Computed values

| crystal | symmetry | case | functional | result |
|---|---|---|---|---|
| tetragonal Ag₂ZnSnS₄ | I-42m | - | r²SCAN | mean atomic volume 22.9 Å³/atom |
| tetragonal Fe₂CoPd₉ | P4/mmm | Zn replacing Co, substitution level 1/4 | PBEsol | energy of substitution -1.65 eV |
| Li3CeBi2 | P-3m1 | (10-10) surface, 12.1 Å film | SCAN+rVV10 | net magnetization 0.17 μ_B/atom |
| hexagonal MgYPd | P-62m | - | r2SCAN+rVV10 | density of electronic states g(E) within roughly 0.4 eV on either side of the Fermi level 0.716 states/eV per atom |